Fe2Co2Pd5Au3 (Cm) | HISS | net moment 1.07 μB per atom
WMoRuCu (Pmm2) | DFT (r2SCAN) | volume 14.2 Å³ per atom
Pt7Pd2 (P-62m) | PET-OMat-S (machine-learned potential) (remark: without LO-TO splitting) | top optical phonon 184 cm⁻¹
C6H12S2 (P-1) | rVV10 | calculated smallest direct gap 2.116 eV